* bare (110) face of tungsten, reaction [C7H5O]* + Hf(NMe2)4 → NMe2* + [C7H5O]Hf(NMe2)3* (Hf(NMe2)4 = tetrakis(dimethylamido)hafnium) at a full inhibitor layer of benzaldehyde (bound by benzaldehyde → C7H5O* + ½ H2; 2.0 per nm²), 1.48 nm² supercell: r2SCAN+rVV10 (remark: an unconfirmed saddle) QTAIM charge of the reacting W atom at the transition state 0.20 e, QTAIM charge of the reacting O atom at the transition state -1.22 e, QTAIM charge of the reacting Hf atom at the transition state 2.48 e, QTAIM charge of the reacting N atom at the transition state -1.17 e